| formula | case | theory | remark | result |
|---|---|---|---|---|
| a-In–Ga–Zn–O with cation ratio In:Ga:Zn = 1:2:1 | O atom (bonded to 3 Ga; 2.48 Å from the defect) at an O vacancy holding one H (charge -1; as H on metal; the missing O was bonded to 1 In, 1 Ga and 1 Zn; nearest metals Ga at 1.8 Å, Zn at 2.1 Å, In at 2.6 Å, Zn at 3.0 Å and Ga at 3.2 Å) | r2SCAN | such values missed their lab check; a learned potential made the glass; it may ionize in a larger cell; metals trap two of the electrons, and in HSE06 such forms are almost never as stable as charge +1 | C_Q(¹⁷O) 5.83 MHz; asymmetry parameter η of the electric field gradient tensor 0.58 |
| amorphous In-Ga-O with In:Ga = 1:5 | O atom (bonded to 3 Ga at 1.85 to 1.93 Å) (the lower in coupling of 2 such), defect-free quenched configuration #3 | HSE06 on r²SCAN geometries | such values missed their lab check; a learned potential made the glass | C_Q(¹⁷O) 6.42 MHz |